Computed values

* ordered Hf0.5Zr0.5O2 in P21, K-for-Zr substitution, ordered alloy, at the chemical-potential limit that minimizes the defect formation energy, μ_K = -2.19 eV and μ_Zr = -9.04 eV referenced to the elements: r2SCAN with HSE06 band edges + a polaron self-interaction correction (remark: not checked against measurements) formation energy at the VBM for charge state -2 8.23 eV
* reaction Co(acac)2* → Co(CH3C(O)CHC(CH2)O)(acac)* + H* on Co/Si-terminated CoSi(100) precovered with 10.2 H per nm², 1.56 nm² cell, acac: acetylacetonate: harmonic transition-state theory on RPBE//rev-vdW-DF2 (remark: may be too fast, as any rise to the separated fragments isn't counted) log10(reaction probability per collision from the gas) at 300 °C, site blocking by the layer ignored -33.2
* gaseous CCl2Br, name: bromodichloromethyl radical: G0W0@ωB97X-D3(BJ)//ωB97X-D3(BJ) (remark: not checked against measurements) BE of occupied level 1 (levels counted from the highest, degeneracies grouped) 8.6 eV, BE of occupied level 2 (levels counted from the highest, degeneracies grouped) 11.2 eV, BE of occupied level 3 (levels counted from the highest, degeneracies grouped) 11.4 eV, BE of occupied level 4 (levels counted from the highest, degeneracies grouped) 11.8 eV, BE of occupied level 5 (levels counted from the highest, degeneracies grouped) 12.3 eV, BE of occupied level 6 (levels counted from the highest, degeneracies grouped) 12.6 eV
* gas-phase dissociation CoCl2(OMe2) → CoCl2 + Me2O: CCSD(T)//ωB97X-D3(BJ) (remark: not checked against measurements) BDE at 0 K 0.99 eV